At the DFT-r2SCAN level, a Ga atom (with a share of the trapped electrons; neighbours O at 1.85, 1.87 and 1.90 Å; nearest metal In at 2.65 Å; 1.79 Å from the defect) at an O vacancy (charge 0; the missing O was bonded to 3 In and 1 Ga; nearest metals In at 1.7 Å, Ga at 1.8 Å, In at 2.4 Å, In at 2.6 Å and Zn at 3.3 Å) in underdense amorphous InGaZnO₄ of density 5.53 g/cm³ (remark: such values missed their lab check; a learned potential made the glass) shows a quadrupole coupling C_Q of ⁷¹Ga of 9.5 MHz and a field-gradient asymmetry η of 0.75.